Calculated properties

## the reaction Al(C2H5)F* → AlF* + C2H5* on Al-terminated D023-ZrAl3(110)
optB88-vdW//rev-vdW-DF2 results
remark: this method puts whole depositions too far uphill
reaction energy (each species adsorbed separately): 0.57 eV

## N on O's site near the interface of Al2O3 on Al0.25Ga0.75N(0001), 2.9 Å into the amorphous Al2O3 from interface 2, the N face, (000-1), of Al0.25Ga0.75N against Al2O3, at a site bonded to 3 Al, Fermi level at the VBM of Al0.25Ga0.75N, against N2 molecules and O2 molecules
HSE06 results
remark: one site in one model; not converged with the cell's size; its depth differs with its charge; not checked against measurements
formation energy (charge +2): 3.58 eV

## amorphous oxide of In and Zn in the atomic ratio 1:5, O atom (bonded to 4 Zn; 2.83 Å from the defect) at an O vacancy with one H 4.0 Å away (charge -1; as H on metal; the missing O was bonded to 4 Zn; the metals nearest to the vacant site are In at 1.9 Å, Zn at 2.0 Å, Zn at 2.0 Å, Zn at 2.0 Å and In at 3.2 Å)
r²SCAN results
remark: such values missed their lab check; a learned potential made the glass; it may ionize in a larger cell; metals trap two of the electrons, and in HSE06 such forms are almost never as stable as charge +1
quadrupole coupling C_Q of ¹⁷O: 2.41 MHz
field-gradient asymmetry η: 0.55

## bare TiN(100) + 22.4 O/nm², recoil ejection of Ti from the surface, 0.71 nm² slab at 0 K, Ti launched at 14.77 eV along the outward normal from 2.15 Å below the top atom, 5 bonds to substrate O, single run
r²SCAN molecular dynamics results
rise of the Ti (at 68 fs): 3.52 Å
rise of the Ti (at 87.58 fs): 4.06 Å
rise of the Ti (at 108.37 fs): 4.54 Å
rise of the Ti (at 130.83 fs): 5.03 Å

## gas-phase silyl group transfer between ScCl3 and Si2Cl6 producing Sc(SiCl3)Cl2 and SiCl4
ωB97M-V//ωB97X-D3(BJ) results
Eckart tunneling factor at the highest transition state (100 °C): 1
Eckart tunneling factor at the highest transition state (200 °C): 1
Eckart tunneling factor at the highest transition state (300 °C): 1
Eckart tunneling factor at the highest transition state (400 °C): 1

## gaseous HNMe2, name: dimethylamine
G0W0@ωB97X-D3(BJ)//ωB97X-D3(BJ) results
remark: not checked against measurements
binding energy of occupied level 8 (counted from the highest, with levels of like energy grouped): 21.0 eV
binding energy of occupied level 9 (counted from the highest, with levels of like energy grouped): 23.0 eV
binding energy of occupied level 10 (counted from the highest, with levels of like energy grouped): 28.2 eV

## α-quartz GeO2 (P3121), Y on Ge's site next to Y on Ge's site, charge -1, spin 1/2, about C1 symmetry, nucleus: Ge with 5 O at 1.78 to 1.93 Å, 1.81 Å from the atom with the most spin
HSE06 results
remark: this charge is never the stable one
quadrupole coupling eQVzz/h of ⁷³Ge: 34.1 MHz
field-gradient asymmetry η: 0.71
net spin on the atom (in its Voronoi cell): -0.015 electrons
net s spin on the atom (in its PAW sphere): -0.007 electrons
net p spin on the atom (in its PAW sphere): -0.014 electrons

## reaction Cu(P(CH3)3)(acac)* → Cu(CH3C(O)CHC(CH2)O)(P(CH3)3)* + H* on Al/Cu-terminated η2-CuAl(001) (axes b < c < a), acac: acetylacetonate
harmonic transition-state theory on rev-vdW-DF2 results
remark: this method missed its lab check on barriers; a bond is so stretched that an adsorbate may be little more than its pieces
log10 of the backward rate constant in s⁻¹ (300 °C, per site at unit coverages): 1.7

## clean β-Ga2O3(010) slab, surface O atom (bonded to H and 2 Ga; donating an H bond to O; 0.1 Å below the adsorbate-free surface's top heavy atom; one of 2 alike) beside reacted H2O2 (split into O2 (on Ga) and 2 × H (on O)), at a coverage of 0.73/nm²
r²SCAN on r²SCAN+rVV10 geometries results
remark: the surface is metastable, as it has a lower form; other products may be lower
Bader charge of O (ground state): -1.28 e
Bader charge of O (with the core hole, counting its charge): -1.00 e

## luzonite Ga0.75Al0.25As, point defect Fe_Ga, ordered alloy
r²SCAN results
unpaired electrons (charge 0): 5
unpaired electrons (charge -1): 4
local moment on the Fe atom (charge 0, in its PAW sphere): 3.60 μB
local moment on the Fe atom (charge -1, in its PAW sphere): 3.29 μB

## Sb-doped Zn2SnO4 (P4122), 12.5% Sb_Sn, 1.5×10²¹ cm⁻³, neutral dopants on a regular lattice, r2SCAN cell of the dopant-free crystal, SOC off
TASK on r²SCAN geometries results
remark: not checked against measurements
dopant scattering potential for electrons (rms matrix element times cell volume, between states 0.81 Å⁻¹ apart and 1.69 eV from the band edge): 96 eV Å³

## reaction Ir(EtCp)(CO)2* → Ir(CO)2* + (EtCp)* on Ir(111) precovered with 5.6 CO per nm², simulation cell of 1.61 nm² in the surface plane
r²SCAN+rVV10//rev-vdW-DF2 results
remark: the same calculation in rev-vdW-DF2 missed its lab check on clean surfaces' barriers; it binds differently on the clean surface
energy of the transition state less that on the clean surface, both relative to the gas: 0.80 eV

## V at the Σ3 (112)[1-10] symmetric tilt grain boundary in fcc Cu, one solute atom per 0.63 nm²
RPBE results
remark: the same calculation in r2SCAN missed its lab check
segregation energy from a substitutional site in bulk Cu (negative if bound) (most stable site): -0.11 eV

## 4H-SiC (P63mc), S on C's site next to vanadium (V, which isn't a vacancy) on Si's site, in its lowest form at each charge
HSE06 results
remark: not checked against measurements
change in formation energy at a hydrostatic volume change of -1.5% (charge +2, Fermi level at the valence band top): 248 meV
change in formation energy at a hydrostatic volume change of +1.5% (charge +2, Fermi level at the valence band top): -242 meV
change in formation energy at -2% biaxial strain in the (001) plane (charge +2, Fermi level at the valence band top): 1013 meV
change in formation energy at +2% biaxial strain in the (001) plane (charge +2, Fermi level at the valence band top): -630 meV
change in formation energy at -1% strain under uniaxial stress along [100] in the most favourable orientation (charge +2, Fermi level at the valence band top): 294 meV
change in formation energy at +1% strain under uniaxial stress along [100] in the most favourable orientation (charge +2, Fermi level at the valence band top): -96 meV

## Ru(Me-amd)2(CO)2 adsorbed on Ru(10-15) precovered with 1.8 Me-amd per nm², 1.69 nm² cell, Me-amd: N,N'-dimethylacetamidinate
optB88-vdW//rev-vdW-DF2 results
remark: the same calculation in rev-vdW-DF2 missed its lab check on clean surfaces
adsorption energy (negative if bound): -4.09 eV

## MoSi2 (moly disilicide) (#139), cleavage fracture on a (001) plane decorated with In_Si substitutional defects, C11b, In areal density 2.44 atoms/nm², i.e. 1 per 4 primitive cells of the cleavage plane, no net charge, cleavage between layers separated by 1.33 Å, symmetric Si termination
r²SCAN results
largest atomic magnetic moment (rigidly separated, far apart): 0.08 μB

## the reaction NH3* → NH2* + H* on Rh(211) precovered with 5.6 Cl per nm², 1.07 nm² cell
rev-vdW-DF2 results
remark: this method missed its lab check on clean surfaces' barriers; the barrier may be too high, as the path starts above the reactants' lowest state; the layer rearranges into a higher form than its reference, and a lower one may exist
activation barrier from the adsorbed reactant: 1.66 eV
reverse activation barrier from the separately adsorbed products: 1.03 eV
energy of the transition state less that on the clean surface, both relative to the gas: 0.58 eV

## reaction SiH3N(CH3)2* → N(CH3)2* + SiH3* on the Co/Si termination of CoSi(100) precovered by CH2CHCH2 at 3.4 per nm², simulation cell of 1.17 nm² in the surface plane
harmonic transition-state theory on r²SCAN+rVV10//rev-vdW-DF2 results
remark: the same calculation in rev-vdW-DF2 missed its lab check on clean surfaces' barriers; an adsorbed state may be short-lived; it may split as it lands; the layer rearranges into a higher form than its reference, and a lower one may exist; only an estimate, as no saddle converged; the slab's lower magnetic state isn't used; may be too fast, as any rise to the separated fragments isn't counted
log10 of the forward rate constant in s⁻¹ (200 °C): -4.5
log10 of the forward rate constant in s⁻¹ (300 °C): -1.6
log10 of the forward rate constant in s⁻¹ (400 °C): 0.4

## the reaction Si2H6* → SiH3SiH2* + H* on Si-terminated C54-TiSi2(111) precovered with 15.4 F per nm², 1.36 nm² cell
rev-vdW-DF2 results
remark: the layer has a lower arrangement that the search missed; the surface itself rearranges; counts from the reactant's rearranged layer; the top may be too high, as its layer is in a higher form than the reactant's; may include a further rebuilding of the surface
Si-H distance in the transition state (breaking bond): 2.00 Å
magnitude of the transition state's imaginary frequency (rigid slab): 889 cm-1
net Bader charge on the adsorbate in the transition state: -0.14 e
zero-point correction to the forward barrier: -0.04 eV

## amorphous oxide of In and Ga in the atomic ratio 1:1, Ga atom (bonded to 5 O at 1.88 to 1.98 Å), quenched structure 7, no defects
r²SCAN results
remark: such values missed their lab check; a learned potential made the glass
quadrupole coupling C_Q of ⁷¹Ga: 8.3 MHz
field-gradient asymmetry η: 0.83

## reaction HfH(cyclo[CCHCHCHCH])(NH)Cl* → Hf(cyclo[CCHCHCHCH])(NH)Cl* + H* on Hf/N-terminated HfN(100)
r²SCAN+rVV10//rev-vdW-DF2 results
remark: this method puts whole depositions too far uphill
reaction energy (each species adsorbed separately): 0.30 eV

## wurtzite CdSe (P63mc) with Br on 1.39% of the Se sites (2.4×10²⁰ cm⁻³), periodic array of neutral dopants, at the undoped r2SCAN+rVV10 lattice, no spin-orbit coupling
TASK on r²SCAN geometries results
remark: the same calculation in HSE06 missed its lab check
rise of the absorption edge (undoped host with as many electrons in rigid bands): 0.776 eV
optical effective mass (undoped host with as many electrons in rigid bands): 0.275 m_e
unscreened plasma energy (undoped host with as many electrons in rigid bands): 1.11 eV

## amorphous In2O3, O atom (neighbours In at 2.04 Å (which has 5 O), In at 2.06 Å (6 O), In at 2.07 Å (5 O); 2.57 Å from the defect) at an O vacancy holding one H (charge +1; as H on metal; the missing O was bonded to 4 In; nearest metals In at 2.1 Å, In at 2.1 Å, In at 2.4 Å, In at 2.5 Å and In at 3.5 Å)
LAK on r²SCAN geometries results
remark: such values missed their lab check; a learned potential made the glass
quadrupole coupling C_Q of ¹⁷O: 5.12 MHz
field-gradient asymmetry η: 0.31

## amorphous In-Ga-Zn oxide (In:Ga:Zn = 4:1:1), In atom (with a share of the trapped electrons; neighbours O at 2.13, 2.23, 2.25 and 2.53 Å; nearest metal In at 2.96 Å; 1.79 Å from the defect) at an O vacancy (charge 0; the missing O was bonded to 4 In; nearest metals In at 1.8 Å, In at 2.1 Å, In at 2.2 Å, In at 2.8 Å and In at 3.5 Å)
HSE06 ΔSCF on r²SCAN geometries results
remark: not checked against measurements; a learned potential made the glass; includes a lasting rearrangement of the glass
core-level In 3d binding-energy shift (relative to its element's mean in the defect-free film): -0.32 eV